Relaxed structures from a DFT study of Ru(EtCp)2 adsorbed on bare RuAl(110)

They can include metastable forms and reference structures, such as a clean host or a free molecule. Learned potentials proposed many of the starting structures, and made any amorphous part.

A slab (Al32C14H18Ru33), relaxed in r2SCAN+rVV10 with the first 32 atoms held:
97
Lattice="11.9071 0 0 -5.9535 8.4196 0 0 0 30" pbc="T T F"
Al 1.488 0 5
Al 4.465 0 5
Al 7.442 0 5
Al 10.419 0 5
Ru 0 2.105 5
Ru 2.977 2.105 5
Ru 5.954 2.105 5
Ru 8.93 2.105 5
Al -1.488 4.21 5
Al 1.488 4.21 5
Al 4.465 4.21 5
Al 7.442 4.21 5
Ru -2.977 6.315 5
Ru 0 6.315 5
Ru 2.977 6.315 5
Ru 5.954 6.315 5
Ru 0 0 7.105
Ru 2.977 0 7.105
Ru 5.954 0 7.105
Ru 8.93 0 7.105
Al -1.488 2.105 7.105
Al 1.488 2.105 7.105
Al 4.465 2.105 7.105
Al 7.442 2.105 7.105
Ru -2.977 4.21 7.105
Ru 0 4.21 7.105
Ru 2.977 4.21 7.105
Ru 5.954 4.21 7.105
Al -4.465 6.315 7.105
Al -1.488 6.315 7.105
Al 1.488 6.315 7.105
Al 4.465 6.315 7.105
Ru 0.006 2.106 9.148
Al 7.45 0.004 9.214
Ru 2.984 2.097 9.18
Ru 5.946 2.116 9.156
Ru 8.924 2.105 9.163
Al -1.506 4.218 9.181
Al 1.51 4.215 9.24
Al 4.436 4.219 9.246
Al 7.439 4.222 9.215
Ru -2.971 6.319 9.175
Ru 0.015 6.295 9.212
Ru 5.932 6.308 9.209
Al -4.47 8.397 9.18
Al -1.464 8.406 9.184
Al 4.454 8.416 9.226
Ru 2.972 6.321 9.267
Al 1.511 2.027 11.126
Al -1.464 2.128 11.134
Al 4.469 2.093 11.194
Al 7.431 2.129 11.188
Ru 0.038 0.001 11.303
Ru 5.934 0.031 11.285
Ru -2.957 4.226 11.293
Ru 5.94 4.185 11.319
Al -1.45 6.282 11.273
Al 7.428 6.282 11.255
Ru -2.942 8.344 11.258
Ru 8.958 0.046 11.417
Ru 0.013 4.176 11.376
Al 1.478 6.335 11.353
Al 4.44 6.28 11.374
Ru 2.945 4.131 11.701
H 9.18 1.166 12.935
H 6.057 7.796 13.098
H 0.011 3.635 13.163
C 1.139 3.974 13.185
H 1.988 1.858 13.281
C 2.167 2.939 13.301
H 6.112 3.847 13.429
C 9.146 0.255 13.639
Ru 2.857 6.534 13.56
H -0.053 1.079 13.747
H 4.652 1.872 13.903
C 3.297 3.536 13.944
C 11.732 0.02 14
H 6.961 0.264 14.197
C 1.487 5.04 14.172
C 4.361 8.19 14.354
C 2.011 8.347 14.412
C 4.496 2.804 14.462
C 5.77 3.633 14.466
C 2.809 4.721 14.654
H -4.097 8.244 14.69
H 0.692 5.447 14.788
H 5.614 4.601 14.946
H 6.594 3.111 14.956
C -5.105 8.018 15.044
H 6.757 6.941 15.22
H 4.27 2.509 15.499
C 3.878 7.458 15.452
C 2.451 7.55 15.497
H 3.142 4.885 15.674
H 0.685 0.116 15.992
H 4.49 6.909 16.152
H 1.819 7.082 16.237

A slab (Al32C14H18Ru33), relaxed in r2SCAN+rVV10 with the first 32 atoms held:
97
Lattice="11.9071 0 0 -5.9535 8.4196 0 0 0 30" pbc="T T F"
Al 1.488 0 5
Al 4.465 0 5
Al 7.442 0 5
Al 10.419 0 5
Ru 0 2.105 5
Ru 2.977 2.105 5
Ru 5.954 2.105 5
Ru 8.93 2.105 5
Al -1.488 4.21 5
Al 1.488 4.21 5
Al 4.465 4.21 5
Al 7.442 4.21 5
Ru -2.977 6.315 5
Ru 0 6.315 5
Ru 2.977 6.315 5
Ru 5.954 6.315 5
Ru 0 0 7.105
Ru 2.977 0 7.105
Ru 5.954 0 7.105
Ru 8.93 0 7.105
Al -1.488 2.105 7.105
Al 1.488 2.105 7.105
Al 4.465 2.105 7.105
Al 7.442 2.105 7.105
Ru -2.977 4.21 7.105
Ru 0 4.21 7.105
Ru 2.977 4.21 7.105
Ru 5.954 4.21 7.105
Al -4.465 6.315 7.105
Al -1.488 6.315 7.105
Al 1.488 6.315 7.105
Al 4.465 6.315 7.105
Al 10.416 0.007 9.219
Ru 0.006 2.112 9.17
Ru 2.971 2.107 9.196
Ru 5.937 2.093 9.161
Ru 8.937 2.12 9.164
Al -1.477 4.218 9.202
Al 1.51 4.219 9.235
Al 7.422 4.211 9.175
Ru -2.982 6.299 9.187
Ru 0.004 6.321 9.197
Ru 5.946 6.306 9.209
Al -4.473 8.413 9.199
Al -1.509 8.404 9.161
Al 1.516 8.417 9.193
Al 4.458 4.216 9.272
Ru 2.989 6.316 9.25
Al 7.422 2.091 11.124
Al 1.502 2.115 11.242
Al 4.465 2.117 11.169
Al 10.394 2.133 11.212
Ru -0.06 8.386 11.222
Ru 0.02 0.07 11.309
Ru -0.016 4.168 11.306
Ru 8.873 4.225 11.283
Al -1.499 6.245 11.27
Al 1.458 6.258 11.312
Al 4.548 6.332 11.319
Al -4.492 6.358 11.278
Ru -2.939 8.371 11.274
Ru 8.902 0.022 11.385
Ru 6.005 4.195 11.448
Ru 2.987 4.194 11.544
H 8.703 1.016 12.985
C 3.892 2.892 13.185
C 5.391 3.029 13.224
H 8.732 4.236 13.349
H 3.454 1.925 13.445
Ru 3.002 6.386 13.386
H 11.562 0.049 13.639
C 8.618 0.067 13.628
H 5.98 2.177 13.56
C 5.711 4.385 13.614
H 0.443 8.043 13.621
C 3.313 4.085 13.8
C 4.423 4.988 14.128
C 1.424 7.884 14.062
H 8.034 2.855 14.251
C 8.199 3.933 14.279
H 7.134 5.786 14.384
H 2.464 3.948 14.46
C 6.916 4.717 14.48
C 11.044 0.28 14.593
H -0.941 1.374 14.609
C 3.71 8.121 14.559
H 8.908 4.144 15.083
H 4.529 5.259 15.176
C 1.718 7.069 15.178
H 6.605 4.565 15.526
C 3.097 7.23 15.487
H 0.99 0.217 15.694
H 1.02 6.431 15.7
H 6.025 7.135 15.768
C 5.937 8.222 15.761
H 3.602 6.736 16.303
H 11.457 0.115 16.714
